When C substituting for Sb at the Ga core of a 30° Shockley partial in GaSb (gallium antimonide) in F$\bar{4}$3m (Burgers vector 1/6⟨112⟩, line along ⟨110⟩, glide plane (111), core structure: glide set, with its core atoms paired along the line, one defect per 17.3 Å of line) is calculated with r²SCAN (remark: this method missed its lab check in Si; includes the potential of a charged line, which depends on the cell), the defect–dislocation binding energy at E$_{F}$ = E$_{V}$ + 0.09 eV, positive for attraction is 0.29 eV and the defect–dislocation binding energy at E$_{F}$ = E$_{V}$ + 0.36 eV, positive for attraction is 0.29 eV.

We ran PBEsol on HSE06 geometries on $\mathrm{Rh_{Zn}}$ in wurtzite zinc oxide (charge +2, spin 1/2, about Cs symmetry, nucleus: Rh with 5 O at 1.89 to 2.05 Å, part of the defect and with the most spin) and found that its Voronoi atomic spin population ρ is 0.563 electrons.

We ran ωB97X-D3(BJ) on the transition state of the gas-phase ligand exchange Ir(EtCp)(CO)2 + AlCl3 → IrCl(CO)2 + Al(EtCp)Cl2 (step 1 of the 2-step singlet mechanism) and found that its Al–C separation for the bond created by the reaction is 2.06 Å and its Al-C MBO (bond formed on reaction) is 0.68.

We ran r2SCAN ΔSCF on a Ga atom (neighbours O at 1.79, 1.83, 1.86 and 2.03 Å; nearest metal Ga at 3.07 Å; 2.4 Å from the defect) at interstitial H (charge +1; as a hydroxyl; nearest metals Ga at 2.4 Å, Ga at 2.4 Å, Ga at 2.6 Å, Ga at 2.7 Å and Ga at 3.4 Å) in glassy Ga$_{2}$O$_{3}$ (remark: not checked against measurements; a learned potential made the glass; without the cell's charged background, about 0.2 eV higher per unit of positive charge) and found that its E$_{B}$(Ga 2p) − ⟨E$_{B}$(Ga 2p, defect-free film)⟩ is 0.78 eV.